Simulation summary

Calculations on ScCd8Ga7P8S8 in P1 with r²SCANh yield an average volume per atom of 22.8 Å3/atom. Calculations on Zr3AsTe3(10-10) surface in P6_3/m with DFT-r2SCAN yield a WF of 4.95 eV. Calculations on Pt5Co24(110) surface in I-43m with DFT-r2SCAN yield a WF of 4.70 eV. Calculations on the (211) surface of Ta5W4 in I4/mmm with r²SCAN+rVV10 yield a WF of 4.41 eV. With DFT-HSE06, we obtain for Ga3MgSr2 in Cm a formation energy per atom of -0.40 eV atom⁻¹. As measured, Sc2W3O12 (Pbcn) has a density of 4.49 g/cm³. Calculations on scandium tungstate in Pbcn with DFT-r2SCAN yield a ρ_calc of 4.43 g/cc, an E_hull (compound itself excluded from the hull) of -8 meV atom⁻¹ and a crystal binding energy relative to isolated atoms of 6.68 eV atom⁻¹. Calculations on Pd6MgSi4 in P-6m2 with DFT-r2SCAN yield a formation energy per atom of -0.61 eV atom⁻¹. With DFT-r2SCAN, we obtain for the (241) surface of Y2MoO6 in C2/c a specific surface energy of 0.99 J/m2. With DFT-r2SCAN, we obtain for AuPdO2 in C2/m a shear modulus μ of 34 GPa and a modulus of elasticity in tension of 94 GPa. Calculations on SnHgRb2Se4(110) surface in I-42m with the study of adsorption in HSE06+D4 (starting from r²SCAN+rVV10's structures) yield an energy of adsorption of hydrogen from D4-corrected HSE06 of 0.99 eV. With DFT-r2SCAN, we obtain for GaCo4Ge3 in R3 a ρ_calc of 8.88 g/cc, an E_hull (compound itself excluded from the hull) of 39 meV atom⁻¹, a crystal binding energy relative to isolated atoms of 4.24 eV atom⁻¹ and a total DOS at the Fermi energy of 0.19 per eV per atom. With DFT-HSE06, we obtain for MnZn4S5 in P3m1 a calculated bandgap of 3.12 eV.